a-InGaZnO4 with OH coverage of 6.9 nm⁻², C atom (bonded to H and 2 C; one of 5 alike) of intact adsorbed aniline, adsorbed at an areal density of 0.86/nm² by PBEsol ΔSCF on r2SCAN+rVV10 geometries (remark: its lab check passed, but had no case like this; one small patch, and a learned potential made the glass; the surface is metastable, as it has a lower form) → C 1s core ionization energy (relative to the vacuum level of the surface with no adsorbate, calibrated using one experimental peak) 289.80 eV
a-SiO2 with OH coverage of 4.1 nm⁻², N atom (in C4H12N, which has no bond to the surface; bonded to 2 H and 2 C; donating 2 H bonds to O) of reacted HNEt2 (turned into C4H12N (with H from the slab, with no bond to the surface)), adsorbed at an areal density of 0.69/nm² by PBEsol ΔSCF on r2SCAN+rVV10 geometries (remark: its lab check passed, but had no case like this; one small patch, and a learned potential made the glass; the surface is metastable, as it has a lower form; other products may be lower) → N 1s core ionization energy (relative to the vacuum level of the surface with no adsorbate, calibrated using one experimental peak) 407.12 eV
gaseous CHF2CN, name: difluoroacetonitrile by B2GP-PLYP-D3(BJ)//ωB97X-D3(BJ) (remark: not checked against measurements; the ion is at best metastable) → VDE of the anion (substantial bond elongation) 2.39 eV
the gas-phase dissociative ionization e⁻ + TiCpF → TiCp + F⁺ + 2 e⁻ by r2SCAN-D4//ωB97X-D3(BJ) (remark: not checked against measurements; a ground state's spin is unsure) → thermochemical reaction threshold ΔE(0 K) 24.31 eV
amorphous indium gallium zinc oxide with an atomic ratio of In:Ga:Zn = 1:3:6, Ga atom (bonded to 4 O; 4.00 Å from the defect) at an O vacancy (charge +2; the missing O was bonded to 1 Ga and 3 Zn; nearest metals Zn at 2.2 Å, Ga at 2.5 Å, Zn at 2.6 Å, Zn at 2.7 Å and Zn at 3.4 Å) by LAK on r2SCAN geometries (remark: such values missed their lab check; a learned potential made the glass) → ⁷¹Ga QCC (C_Q) 25.0 MHz
dissociative electron capture by gaseous C2F5I to give CF3CFI + F⁻, parent molecule: pentafluoroiodoethane by CCSD(T)//ωB97X-D3(BJ) (remark: not checked against measurements) → thermochemical reaction threshold ΔE(0 K) 1.51 eV
gaseous SiMe3(O2CH), name: (formato)trimethylsilane by binary-encounter-Bethe (BEB) theory on Hartree-Fock orbitals with an ωB97M-V threshold (remark: not checked against measurements) → ⟨σ_ion v⟩ for Maxwellian electrons at kT_e = 2 eV 1.7e-16 m³/s, ⟨σ_ion v⟩ for Maxwellian electrons at kT_e = 3 eV 1.8e-15 m³/s, ⟨σ_ion v⟩ for Maxwellian electrons at kT_e = 5 eV 1.5e-14 m³/s, ⟨σ_ion v⟩ for Maxwellian electrons at kT_e = 10 eV 9.2e-14 m³/s
gaseous Bi(SiH3)3, name: tris(silyl)bismuth by B2GP-PLYP-D3(BJ)//ωB97X-D3(BJ) (remark: not checked against measurements) → vertical IE 8.68 eV, adiabatic ionization potential 7.76 eV, adiabatic electron affinity E_ea 0.32 eV, vertical detachment energy of the anion 1.38 eV
nitrogen impurity at the Σ5 (210)[001] symmetric tilt boundary in fcc iridium, interstitial, 6.05 solute atoms/nm² by LAK + Landauer transport (remark: the same calculation in r2SCAN missed its lab check on pure metals' clean boundaries) → excess specific resistance relative to the clean boundary 0.275 fΩ m², RA product 0.762 fΩ m², average probability of electron reflection 60.6 %, conductance per area from the Landauer formula 0.7953 ×10¹⁵ S/m²
Ag at a Σ = 13 (431)[-111] symmetric tilt GB in face-centred cubic Cu, solute coverage of one atom per 0.98 nm² by RPBE (remark: only its sign in r2SCAN was checked against measurements) → Rice-Wang strengthening energy per solute atom (positive = strengthening, negative = embrittling), solute left at its as-cleaved site 0.03 eV
an isolated pair of neutral Tc and Rh atoms, lowest electronic state found, positive if the Rh end is positive by scalar-relativistic r2SCAN → permanent dipole moment (PDM) at R = 1.3 Å -0.60 D, permanent dipole moment (PDM) at R = 1.4 Å -1.12 D, permanent dipole moment (PDM) at R = 1.5 Å -1.08 D, permanent dipole moment (PDM) at R = 1.6 Å -1.04 D, permanent dipole moment (PDM) at R = 1.8 Å -0.15 D, permanent dipole moment (PDM) at R = 2 Å -0.20 D
non-crystalline AlOF, reaction Al(OCH3)* + F* + CH3OH(g) → Al(OCH3)2* + HF(g) at a top Al atom (originally bonded to 4 F and 2 O), reconstructed surface, 1.39 nm² cell by rev-vdW-DF2//r2SCAN+rVV10 (remark: not checked against measurements; one site of one small amorphous model) → ligand-uptake reaction energy -0.04 eV